[r2SCAN] TbPS [Pnma], at 300 K: median group speed of heat-carrying modes in the direction of best heat conduction = 1.9 km s⁻¹, median phonon scattering time for heat-carrying modes in the direction of best heat conduction = 13 ps
[HSE06 with spin–orbit coupling] CaMgGe [P-62m], electron transport: S (600 K, doping 1e+18 cm⁻³) = -237 uV/K, S (600 K, doping 1e+19 cm⁻³) = -206 uV/K, S (600 K, doping 1e+20 cm⁻³) = -141 uV/K